First-principles data

r²SCAN+rVV10 gives Ti_3/F-TiN(111) (full F layer on the next N sites) (best structure found, including reacted configurations) (remark: it reacts with the surface, and a lower structure may well be missing; an idealized termination) a shortest Ti-Ti distance within the cluster of 2.63 Å, a shortest distance to a surface F atom of 1.95 Å, a net Bader charge on the cluster of 2.70 e, a net Hirshfeld spin moment on the cluster of 0.8 μB and an adhesion energy against the free cluster frozen in this shape (positive if bound) of 8.09 eV.